Calculated properties

According to a mean-field microkinetic model on rev-vdW-DF2 (worse than guessing on published processes), thermal ALD of Rh on Rh(111) from RhH(PF3)4, then N2O (doses: 10 Pa for 2 s then 100 Pa for 10 s, with 5 s purges) (remark: this model missed its lab check; self-limited growth; the precursor alone deposits more if its residues can form a compound; not yet steady; growth that counts as self-limited may still rise with the dose) has a net Rh atom uptake per ALD cycle at 200 °C of 2.1 atoms/nm².